## SeZn (010) (space group Pmmn), 18.4 Å film
DFT-PBEsol results
EA: 4.07 eV
experimental value: SeZn (F-43m): electron affinity = 3.9 eV

## Pd5Sn (space group R32), neutral vacancy on the Sn sublattice (V_Sn), 24-atom cell
DFT-r2SCAN results
average outward displacement of the defect's nearest neighbors: -0.032 Å
largest host-atom relaxation distance: 0.033 Å

## AlNbO5Sr (space group C2/c), neutral interstitial Sr (Sr_i), 32-atom cell
DFT-r2SCAN results
theoretical widest band gap in the vicinity of the Fermi level: 3.227 eV
theoretical E_LUMO − E_HOMO: 0.718 eV

## Cu2AlBS4 (space group I-4)
DFT-PBEsol results
ΔE_f: -0.63 eV atom⁻¹

## Ga4In2SeTe5, neutral vacancy on the Te sublattice (V_Te) (site 5 of 5) in a sheet, 36-atom cell, from the pure elements
SevenNet-l3i5+D3(BJ) (machine-learned potential) results
ΔE_f: 1.64 eV

## rock-salt PSc (space group Fm-3m), Te on the P site (Te_P), 1 in 27
DFT-r2SCAN results
energy of substitution: 0.51 eV

## CsLiSeO4 (space group F-43m), (110) surface, 14.4 Å film
TM results
EA: 2.63 eV

## Na2Cu2CrTe4 (space group C2/m)
DFT-PBEsol results
remark: without LO-TO splitting
highest-frequency Γ mode without LO–TO splitting: 216 cm^-1

## HfSn6V6 (space group P6/mmm)
DFT-PBEsol results
volume per atom: 17.5 Å³/atom

## GeTaY (space group I4/mmm), Nb on the Ta site (Nb_Ta), 1 in 10
DFT-PBEsol results
energy of substitution: -0.16 eV

## Pt3V (space group P6_3/mmc)
AM05 results
mean density of states in a window of roughly ±0.2 eV centred on E_F: 1.138 states/eV per atom
spin polarisation of the electronic states near the Fermi level: 14.36 %
largest local spin magnetic moment μ_spin: 0.528 μB
experimental value: Pt3V (phase not stated): ordered moment = 1 μB (for V, 1.7 K, atomically ordered)

## AuNRhSr2 (space group P4/mmm), C on the N site (C_N), 1 in 6
v2-sregTM results
mean density of states in a window of roughly ±0.4 eV centred on E_F: 0.390 states/eV per atom

## LaYbSe2S (space group Cmc21)
SOGGA results
remark: doubtful
static dielectric constant κ: 19.9

## ordered Mg0.5Hg0.5O (001) (space group C2/c), 10.7 Å film
HISS results
theoretical band gap E_g: 4.49 eV

## 6H-Ba4O9Ta2 (space group P6_3/m)
r²SCAN+D3(BJ) results
remark: doubtful: it includes the strain energy of another functional's geometry
ΔE_f: -3.26 eV atom⁻¹

## Cu8Sn (110) (space group I4/mmm), 11.0 Å film
DFT-HSE06 results
remark: doubtful: it includes the strain energy of another functional's geometry
surface formation energy: 1.54 J m-2

## Y3Sc7 (space group C2/m), (110) surface, 9.0 Å film
DFT (LDA) results
work function: 3.12 eV

## LiSe2Tl (space group I-42d)
DFT (LDA) results
theoretical band gap E_g: 0.81 eV

## CsLiHgTe2 (space group I-4m2), Zn substituting for Li, 1 in 5
DFT-r2SCAN results
length of lattice vector a: 4.736 Å
lattice parameter c: 15.65 Å
average nearest-neighbor distance at the 4-coordinate dopant site: 2.735 Å
volume change per atom: 2.215 %

## Ag6Au2Mn (space group P-1)
DFT-HSE06 results
total magnetic moment per atom: 0.51 μ_B/atom

## SrAg2S2 (space group Fddd)
DFT-r2SCAN results
length of lattice vector a: 8.625 Å
lattice parameter b: 8.626 Å
lattice parameter c: 12.84 Å

## AlLaO3 (space group Imma), In on the Al site (In_Al), 1 in 12
DFT-r2SCAN results
energy of substitution: 5.34 eV

## BaO4Sn3 (space group P-62c), Li on the Sn site (Li_Sn), 1 in 12
r²SCAN+rVV10 results
remark: doubtful: it includes the strain energy of another functional's geometry
energy of substitution: 0.38 eV

## Al2Ga3InN6 (10-10) (space group P31m), 4.8 Å film
DFT-PBEsol results
EA: 4.34 eV